Computed values

Calculations on MnI$_2$·4H$_2$O (P4/m, tetragonal) with r2SCAN+rVV10 yield a mass density of 2.95 g/cm³, a formation energy with respect to competing phases of 19 meV per atom and an E$_{coh}$ of 3.43 eV atom⁻¹.
With r²SCAN, we obtain for KCuFe$_2$O$_4$ (C2/m, monoclinic) a mass density of 3.63 g/cm³ and an E$_{coh}$ of 4.67 eV atom⁻¹.
With r²SCAN, we obtain for Ba$_2$Si (Pnma, orthorhombic) a mass density of 4.34 g/cm³, a formation energy with respect to competing phases of -42 meV per atom and an E$_{coh}$ of 3.36 eV atom⁻¹.
With r²SCAN, we obtain for YCu4Mn3O12 (Im-3) a mass density of 5.99 g/cm³, a formation energy with respect to competing phases of 174 meV per atom and an E$_{coh}$ of 4.72 eV atom⁻¹.
Calculations on Zr$_2$TiB$_6$ (P6/mmm, hexagonal) with r²SCAN yield a mass density of 5.59 g/cm³, a formation energy with respect to competing phases of 35 meV per atom, an E$_{coh}$ of 6.96 eV atom⁻¹ and a total DOS at the Fermi energy of 0.10 per eV per atom.
Calculations on Ag$_2$BaO$_2$ (I4$_1$/amd, tetragonal) with GGA-PBE yield a mass density of 6.64 g/cm³, a formation energy with respect to competing phases of 6 meV per atom and an E$_{coh}$ of 3.78 eV atom⁻¹.
Calculations on MoO3 (Pm) with r2SCAN+rVV10 yield a mass density of 4.57 g/cm³, a formation energy with respect to competing phases of 44 meV per atom and an E$_{coh}$ of 5.69 eV atom⁻¹. Experimentally, MoO3 (orthorhombic, Pnma) has a density of 4.692 g/cm³. Experimentally, MoO3 (rhombic, Pnma) has a cohesive energy of 5.5367 eV per atom (0 K).
Calculations on CuTi$_2$O$_5$ (C2/c, monoclinic) with r2SCAN+U yield a mass density of 4.68 g/cm³ and a formation energy with respect to competing phases of 94 meV per atom.